Calculated properties

HSE06 hybrid DFT run on ordered AlSb₀.₅As₀.₅ [P4̄m2], point defect O_Sb, chemically ordered alloy finished: dNN(O–Al) at q = +1 = 1.73 Å, O displacement from the ideal lattice site, charge state +1 = 1.00 Å, dNN(O–Al) at q = -1 = 1.73 Å, O displacement from the ideal lattice site, charge state -1 = 1.23 Å